Calculated properties

With r2SCAN+rVV10, we obtain for the (010) face of orthorhombic iron diantimonide (FeSb2) (Pnnm) (16.1 Å film) (remark: doubtful: it includes the strain energy of another functional's geometry) a surface energy of 1.0 J/m².
Calculations on an orthorhombic CuPt2(100) slab (Pnma) (7.6 Å film) with HSE06 hybrid DFT (remark: doubtful: it includes the strain energy of another functional's geometry) yield a surface energy of 2.0 J/m².
Calculations on the (100) surface of CuGa2AsSe2 (Cmc21) (11.9 Å film) with r2SCAN meta-GGA yield a surface energy of 0.3 J/m².
Calculations on a tetragonal Sn3La6O2(101) slab (I4/mmm) (4.8 Å film) with BEEF-vdW (remark: doubtful: it includes the strain energy of another functional's geometry) yield a surface energy of 0.7 J/m².
With DFT-LDA, we obtain for an orthorhombic AlGa2Mg3(010) slab (Ibam) (14.2 Å film) (remark: doubtful: it includes the strain energy of another functional's geometry) a surface energy of 0.8 J/m².
Calculations on a trigonal SnInY(11-20) slab (P3m1) (11.4 Å film) with r2SCAN meta-GGA yield a surface energy of 0.6 J/m².
With PET-OMat-S (machine-learned potential), we obtain for the (11-20) surface of Hf2S (P63/mmc) (6.7 Å film) a surface energy of 1.7 J/m².
Calculations on a trigonal Zn2CdSe2Te(11-20) slab (P3m1) (6.3 Å film) with r2SCAN meta-GGA yield a surface energy of 0.4 J/m².
With r2SCAN meta-GGA, we obtain for a trigonal In2Zn2YLa(11-20) slab (P-3m1) (9.3 Å film) a surface energy of 1.2 J/m².
Calculations on the (110) surface of Cs2KRhCl6 (Fm-3m) (14.9 Å film) with r2SCAN meta-GGA yield a surface energy of 0.2 J/m².
Calculations on a tetragonal Co2NbMg(110) slab (P4/mmm) (8.6 Å film) with GGA-PBEsol yield a surface energy of 1.8 J/m².
Calculations on an orthorhombic CsClF2(010) slab (Pnnm) (7.6 Å film) with r2SCAN meta-GGA yield a surface energy of 0.1 J/m².
Calculations on the (0001) surface of Ir3Cu2 (R-3m) (10.7 Å film) with BEEF-vdW (remark: doubtful: it includes the strain energy of another functional's geometry) yield a surface energy of 2.2 J/m².
With GGA-PBEsol, we obtain for the (110) surface of MgMnAu2 (P4/mmm) (11.3 Å film) a surface energy of 1.1 J/m².
Calculations on a tetragonal Ni2PtFe3(110) slab (P4/mmm) (5.5 Å film) with HSEsol (remark: doubtful: it includes the strain energy of another functional's geometry) yield a surface energy of 2.3 J/m².
With r2SCAN+SOC, we obtain for a tetragonal Al2AuPtCa(100) slab (P4/nmm) (6.4 Å film) (remark: doubtful: it includes the strain energy of another functional's geometry) a surface energy of 1.1 J/m².
Calculations on a L12 NiFe3(111) slab (8.0 Å film) with PET-OMat-S (machine-learned potential) yield a surface energy of 2.2 J/m².
With r2SCAN+SOC, we obtain for a tetragonal Ir5VNb4(110) slab (P4/mmm) (4.0 Å film) a surface energy of 2.8 J/m².
With r2SCAN+SOC, we obtain for the (100) surface of PdAuAg4 (C2/m) (8.5 Å film) (remark: doubtful: it includes the strain energy of another functional's geometry) a surface energy of 1.1 J/m².
With EAM (force field), we obtain for the (100) surface of Pd3Au3Cu2 (Immm) (7.8 Å film) a surface energy of 1.4 J/m².
Calculations on a tetragonal AlNaSe2(110) slab (I-42d) (11.7 Å film) with revTPSS (remark: doubtful: it includes the strain energy of another functional's geometry) yield a surface energy of 0.4 J/m².
With PET-OMat-S (machine-learned potential), we obtain for a tetragonal AlCuLaSi2(100) slab (I-4m2) (6.1 Å film) a surface energy of 1.0 J/m².
With r2SCAN+D3(BJ)-ATM+SOC, we obtain for a monoclinic SnHgAg2S3Te(010) slab (Cm) (12.3 Å film) (remark: doubtful: it includes the strain energy of another functional's geometry) a surface energy of 0.4 J/m².
Calculations on a hexagonal Sn3Pd2Y3(10-10) slab (P-62m) (19.6 Å film) with vdW-DF2 (remark: doubtful: it includes the strain energy of another functional's geometry) yield a surface energy of 0.9 J/m².
Calculations on a monoclinic Sc6Sb3AsSe2(010) slab (C2/m) (17.7 Å film) with vdW-DF-cx (remark: doubtful: it includes the strain energy of another functional's geometry) yield a surface energy of 1.1 J/m².
Calculations on an orthorhombic Pd2PtZr(001) slab (Cmcm) (4.6 Å film) with SOGGA (remark: doubtful: it includes the strain energy of another functional's geometry) yield a surface energy of 2.0 J/m².
Calculations on an orthorhombic Rh6Zr5Sc(010) slab (Cmmm) (13.8 Å film) with HSE06 hybrid DFT (remark: doubtful: it includes the strain energy of another functional's geometry) yield a surface energy of 1.4 J/m².
Calculations on a tetragonal Ir5Ru(110) slab (P4/mmm) (7.6 Å film) with PET-OMat-S (machine-learned potential) yield a surface energy of 3.0 J/m².
With r2SCAN+SOC, we obtain for the (110) surface of ZrRhZnIn (F-43m) (6.9 Å film) (remark: doubtful: it includes the strain energy of another functional's geometry) a surface energy of 1.4 J/m².
Calculations on an orthorhombic Mg2SrO3(010) slab (Immm) (4.1 Å film) with HSE06 hybrid DFT yield a surface energy of 0.9 J/m².
Calculations on the (110) surface of Fr2RbLuF6 (Fm-3m) (13.6 Å film) with HSE06 hybrid DFT yield a surface energy of 0.2 J/m².
Calculations on a NaCl-type neptunium nitride(001) slab (4.8 Å film) with PET-OMat-S (machine-learned potential) yield a surface energy of 0.9 J/m².